Simulation summary

crystal	space group	functional	result
Sn4Sr3	Cmcm, no. 63	r²SCAN	distance between nearest tin atoms 2.92 Å; nearest-neighbour Sr–Sn distance 3.38 Å
Rb3Sr2NpS6	C2/m	r2SCAN+rVV10	nearest-neighbour Np–S distance 2.65 Å; nearest-neighbour Sr–S distance 2.98 Å; nearest-neighbour Rb–S distance 3.26 Å
CuBa2	C2/m, no. 12	r2SCAN+rVV10	distance between nearest copper atoms 2.49 Å; nearest-neighbour Ba–Cu distance 3.20 Å
Sc4AsP2	Cmcm, no. 63	r²SCAN	nearest-neighbour Sc–P distance 2.53 Å; nearest-neighbour Sc–As distance 2.68 Å
Tl3BiPu2Se6	C2/m	r2SCAN+rVV10	nearest-neighbour Pu–Se distance 2.92 Å; nearest-neighbour Bi–Se distance 2.95 Å; nearest-neighbour Tl–Se distance 3.26 Å
C9H10ClN3O	P-1, no. 2	r2SCAN+rVV10	nearest-neighbour H–N distance 1.02 Å; nearest-neighbour C–H distance 1.08 Å; nearest-neighbour C–O distance 1.24 Å; nearest-neighbour C–N distance 1.31 Å; distance between nearest carbon atoms 1.38 Å; nearest-neighbour C–Cl distance 1.75 Å
PuLaNIBr2	C2/m, no. 12	r2SCAN+rVV10	nearest-neighbour Pu–N distance 2.25 Å; nearest-neighbour La–N distance 2.49 Å; nearest-neighbour Pu–Br distance 2.98 Å; nearest-neighbour La–I distance 3.34 Å
In3PdMg	P2_1/c, no. 14	r²SCAN	nearest-neighbour Mg–Pd distance 2.80 Å; nearest-neighbour Pd–In distance 2.83 Å
RhCa2NaO4	Cmmm, no. 65	r²SCAN	nearest-neighbour Rh–O distance 2.13 Å; nearest-neighbour Ca–O distance 2.30 Å; nearest-neighbour Na–O distance 2.42 Å
CuAgBa2S2F2	P-4m2, no. 115	r²SCAN	nearest-neighbour Ag–S distance 2.57 Å; nearest-neighbour Cu–S distance 2.57 Å; nearest-neighbour Ba–F distance 2.62 Å
InNaFr2As2	Ibam, no. 72	r2SCAN+rVV10	nearest-neighbour In–As distance 2.73 Å; nearest-neighbour Na–As distance 3.02 Å; nearest-neighbour Fr–As distance 3.70 Å
MnYFrSe3	Cmcm, no. 63	r2SCAN+rVV10	nearest-neighbour Mn–Se distance 2.48 Å; nearest-neighbour Y–Se distance 2.88 Å; nearest-neighbour Fr–Se distance 3.68 Å
Ba3Ga2HfO8	P-3m1	r²SCAN	nearest-neighbour Ga–O distance 1.77 Å; nearest-neighbour Hf–O distance 2.08 Å; nearest-neighbour Ba–O distance 2.40 Å
InZnY	Imm2, no. 44	r²SCAN	nearest-neighbour Zn–In distance 2.71 Å; nearest-neighbour Y–Zn distance 3.01 Å
Pb2As2S5	P21	r²SCAN	nearest-neighbour As–S distance 2.18 Å; nearest-neighbour Pb–S distance 2.70 Å
Pd4LaSe2	P4_2/mnm, no. 136	r²SCAN	nearest-neighbour Pd–Se distance 2.59 Å; nearest-neighbour La–Se distance 3.14 Å